{"compound": "bare Cu(111) versus amorphous SiO2 with 4.1 OH per nm²", "system": "initial uptake of dicarbonyl(methylcyclopentadienyl)(nitrosyl)molybdenum with no inhibitor, precursor at 10 Pa", "method": "transition-state theory on r2SCAN+rVV10 (no better than guessing on published processes)", "remark": "this method missed its lab check on sticking probabilities; first steps on ideal surfaces, not a film's selectivity; one patch of a glass that a learned potential made; the limits are for a further step that takes 1 s or no time; the slab has a lower form; this approach missed its lab check on selectivity", "lower limit of log10 of the uptake rate on Cu(111) over that on SiO2 (350 °C)": 9.3, "upper limit of log10 of the uptake rate on Cu(111) over that on SiO2 (350 °C)": 10.6}
{"compound": "loss of the cyclic C(CH2)CHCHCHCH ligand from adsorbed Ru(cyclo-C(CH2)CHCHCHCH) to the Ru(0001) surface, leaving Ru*", "method": "rev-vdW-DF2", "remark": "DFT didn't follow the whole path", "Ru-C distance in the transition state (breaking bond) [Å]": 2.29, "magnitude of the transition state's imaginary frequency (rigid slab) [cm-1]": 52, "net Bader charge on the adsorbate in the transition state [e]": -0.56, "zero-point correction to the forward barrier [eV]": -0.08}
{"compound": "precursor complex in the gas-phase ligand metathesis of Al(CH3)2Cl with BH3 giving AlH(CH3)2 and BH2Cl", "system": "2S+1 = 1", "method": "ωB97X-D3(BJ)", "B-Cl distance (bond that the reaction forms) [Å]": 3.71, "B-Cl Mayer bond order (bond that the reaction forms)": 0.00}
{"compound": "gas-phase dissociative ionization e⁻ + ZnCl(iPr-amd) → ZnCl⁺ + iPr-amd + 2 e⁻", "system": "iPr-amd: N,N'-diisopropylacetamidinato", "method": "B2GP-PLYP-D3(BJ)//ωB97X-D3(BJ)", "remark": "not checked against measurements", "thermochemical threshold energy at 0 K [eV]": 12.87}
{"compound": "sinoite (Si2N2O)", "system": "P_Si, charge +1, atom: Si with 1 O at 1.69 Å and 3 N at 1.71 to 1.72 Å, 3.2 Å from the defect", "method": "DFT (r2SCAN)", "Bader charge of Si (ground state) [e]": 3.12, "change in the Bader charge of Si (from the perfect crystal) [e]": -0.01}
{"compound": "shorted metal-ferroelectric-metal structure of Pca2_1 Hf0.5Zr0.5O2(111) with Ru(0001) as top and bottom electrodes", "system": "6 cation planes thick, ordered alloy, hcp Ru strained to fit the film, abrupt single-domain model, polarization counted from cubic fluorite, polarized from bottom to top, with one added H atom in the bottom electrode, one per 45 Å², neutral cell", "method": "LDA on r2SCAN+rVV10 geometries", "remark": "not checked against measurements", "formation energy of the added H (relative to H2 at 0 K, uncorrected) [eV]": -0.16}
{"compound": "initially bare rutile TiO2(110), after replacing 1.7 O per nm² by 2 Br each", "system": "1.15 nm² cell", "method": "r2SCAN+rVV10", "remark": "a rebuilt layer, which a real surface needn't reach; from a provisional projection; sensitive to the slab's thickness", "mean ICOHP of the intact back bonds to O before the modification (surface Ti bonded to 1 Br of the added atoms) [eV]": -3.94, "mean ICOHP of the intact back bonds to O after the modification (surface Ti bonded to 1 Br of the added atoms) [eV]": -4.31}
{"compound": "SiHCl3 on the (111) surface of rhodium", "method": "detailed balance with unit sticking on r2SCAN+rVV10//rev-vdW-DF2", "remark": "the same calculation in rev-vdW-DF2 missed its lab check on binding energies; some starts fell apart, so it may be short-lived; the slab's lower magnetic state isn't used", "log10 of the desorption rate constant in s⁻¹ (200 °C)": 8.2, "log10 of the desorption rate constant in s⁻¹ (300 °C)": 9.4, "log10 of the desorption rate constant in s⁻¹ (400 °C)": 10.2}
{"compound": "4H-SiC", "system": "N_i–N_i center, 4H polytype, charge -1, spin 1/2, about C1 symmetry, nucleus: Si with 4 C at 1.85 to 1.90 Å, 2.52 Å from the atom with the most spin", "method": "DD-PBE0 on HSE06 geometries", "remark": "this charge is never the stable one", "net spin on the atom (in its Voronoi cell) [electrons]": 0.057}
{"compound": "Y–I pair (neutral atoms, isolated)", "system": "for the lowest-energy unrestricted determinant found", "method": "scalar-relativistic CCSD(T)", "remark": "unlike r2SCAN's", "net number of unpaired spins (1.5 Å apart)": 2, "net number of unpaired spins (1.6 Å apart)": 0.00}
{"compound": "hydroxylated monoclinic ZrO2(-111), with 4.5 bridging OH per nm²", "system": "tricarbonyl(trimethylenemethane)ruthenium adsorbed on a full inhibitor layer of acetylacetone (enol) (bound by Hacac + OH* → C5H7O2* + H2O; 3.0 per nm²), 1.33 nm² cell, gas at 10 Pa", "method": "transition-state theory on rev-vdW-DF2//r2SCAN+rVV10", "remark": "not checked against measurements; with estimated vibrations", "log10 of the equilibrium fractional coverage by the intact molecule, ignoring reactions (250 °C)": -10.4}
{"compound": "cyclo[CH2CH2CH2CHCH] adsorbed on Mo/Si-terminated tetragonal MoSi2(110)", "method": "detailed balance with unit sticking on optB88-vdW//rev-vdW-DF2", "remark": "the same calculation in rev-vdW-DF2 missed its lab check on binding energies", "log10 of the desorption rate constant in s⁻¹ (200 °C)": 6.4, "log10 of the desorption rate constant in s⁻¹ (300 °C)": 8.5, "log10 of the desorption rate constant in s⁻¹ (400 °C)": 9.9}